DFT results

With PBEsol, we obtain for cubic SiC7 in P-43m (biaxial ε∥ = +2.4%, (001) plane) a volume of 7.1 Å³/atom. Calculations on orthorhombic Lu3GeN3O2 in Fmm2 with r2SCAN yield a formation energy of -2.06 eV/atom.